DFT results

Ni2SiO4 (Fd-3m), Nb substituting for Ni, 1 in 8 by GGA-PBEsol (remark: doubtful: the moment doesn't fit the electron count, so bands are partly filled on this k-mesh) -> total spin magnetic moment of the cell 11.12 Bohr magnetons, maximum atom-resolved spin moment 1.544 Bohr magnetons
kapellasite (Cl₂Cu₃H₆O₆Zn), neutral H-site vacancy, 36-atom supercell by GGA-PBEsol -> total spin magnetic moment of the cell 5 Bohr magnetons, maximum atom-resolved spin moment 0.621 Bohr magnetons
F₆LiV (C2/m), O substitutional on F (site 2 of 2), 2.78% O substitution by GGA-PBEsol -> total spin magnetic moment of the cell 1 Bohr magnetons, maximum atom-resolved spin moment 0.783 Bohr magnetons
BF₅Ni (C2/c), Cl substitutional on F (site 1 of 3), 1/20 substitution by r²SCAN+rVV10 (remark: not the ground state; doubtful: the cell isn't fully relaxed) -> total spin magnetic moment of the cell 8 Bohr magnetons, maximum atom-resolved spin moment 1.768 Bohr magnetons